- yttrium disilicide [No. 139]: LDA density of states within about 0.2 eV of the Fermi level 0.390 states/eV per atom, mean Fermi velocity 7.246 10⁵ m/s
- AlTiTa [No. 129]: AM05 density of states within about 0.2 eV of the Fermi level 0.993 states/eV per atom
- W8Pd [No. 139]: WC density of states within about 0.2 eV of the Fermi level 0.837 states/eV per atom
- ZrTaGa [P4/nmm]: r2SCAN density of states within about 0.2 eV of the Fermi level 0.748 states/eV per atom, Drude plasma energy (mean over directions) 4.625 eV, Drude plasma energy (in the basal plane) 5.221 eV, Drude plasma energy (along c) 3.105 eV, resistivity times mean free path, ρλ (mean over directions) 10.88 10⁻¹⁶ Ω m², resistivity times mean free path, ρλ (in the basal plane) 8.785 10⁻¹⁶ Ω m²
- Fe5Ga [No. 65], +0.8% biaxial strain in the (001) plane: LDA density of states within about 0.2 eV of the Fermi level 0.964 states/eV per atom, spin polarisation near the Fermi level -18.00 %, largest spin moment on one atom 2.329 μB
- La3Ge [No. 221], on the lattice of La3Sn: WC density of states within about 0.2 eV of the Fermi level 1.306 states/eV per atom
- SrNbO3 [No. 127]: r2SCAN density of states within about 0.2 eV of the Fermi level 0.247 states/eV per atom, energy relative to the I4/mcm structure -4.21 meV/atom
- Mo3Ni [No. 223]: HSE06 density of states within about 0.2 eV of the Fermi level 0.759 states/eV per atom, shear modulus (Hill average) 114.4 GPa, Young's modulus (Hill average) 301.4 GPa, elastic constant C11 524.5 GPa, elastic constant C12 151.6 GPa, elastic constant C44 81.54 GPa
- BaCu2GaS4 [No. 121]: HSE06 density of states within about 0.2 eV of the Fermi level 0.397 states/eV per atom
- TaNbSSe3 [No. 156]: LDA density of states within about 0.2 eV of the Fermi level 0.887 states/eV per atom
- VMoGe4 [C2/m]: PBEsol density of states within about 0.2 eV of the Fermi level 0.398 states/eV per atom, shear modulus (Hill average) 128.6 GPa, Young's modulus (Hill average) 305.5 GPa, Poisson's ratio (Hill average) 0.188, longitudinal speed of sound in a polycrystal 6.346 km/s, transverse speed of sound in a polycrystal 3.932 km/s
- Pt7Cu [No. 225]: MS2 density of states within about 0.2 eV of the Fermi level 1.190 states/eV per atom
- CaIr2O6 [No. 162]: r2SCAN density of states within about 0.2 eV of the Fermi level 0.522 states/eV per atom, spin polarisation near the Fermi level -82.44 %, largest spin moment on one atom 0.918 μB
- Y2AgSn [Amm2]: PBEsol density of states within about 0.2 eV of the Fermi level 0.803 states/eV per atom, mean Fermi velocity 2.769 10⁵ m/s, shear modulus (Hill average) 34.04 GPa, Young's modulus (Hill average) 87.86 GPa, Drude plasma energy (mean over directions) 2.673 eV, resistivity times mean free path, ρλ (mean over directions) 24.65 10⁻¹⁶ Ω m²
- TiMoSi3C5 [No. 156]: MS2 density of states within about 0.2 eV of the Fermi level 0.302 states/eV per atom
- WIr2In [No. 123]: PBEsol density of states within about 0.2 eV of the Fermi level 0.437 states/eV per atom, mean Fermi velocity 6.987 10⁵ m/s, shear modulus (Hill average) 116.7 GPa, Young's modulus (Hill average) 303.7 GPa, elastic constant C11 495.1 GPa, elastic constant C12 119.4 GPa